{"formula": "AgBaP", "sg": "P6₃/mmc", "xc": "r2SCAN+rVV10", "bulk modulus B_0 [GPa]": 59}
{"formula": "CrNi₂S₄", "sg": "Imma", "xc": "r2SCAN meta-GGA", "bulk modulus B_0 [GPa]": 86}
{"formula": "MoY₂O₆", "sg": "I-42m", "xc": "r2SCAN meta-GGA", "bulk modulus B_0 [GPa]": 132}
{"formula": "CuCaSrGe₃", "sg": "Fmmm", "xc": "r2SCAN meta-GGA", "bulk modulus B_0 [GPa]": 61}
{"formula": "Fe4Ir", "sg": "R-3m", "xc": "r2SCAN meta-GGA", "bulk modulus B_0 [GPa]": 207}
{"formula": "tetragonal InTlSe₂", "sg": "I4/mcm", "xc": "r2SCAN+rVV10", "bulk modulus B_0 [GPa]": 32}
{"formula": "MgB12C2", "sg": "Imma", "xc": "r2SCAN meta-GGA", "bulk modulus B_0 [GPa]": 234}
{"formula": "Al₅Ag₂", "sg": "R-3m", "xc": "r2SCAN meta-GGA", "bulk modulus B_0 [GPa]": 98}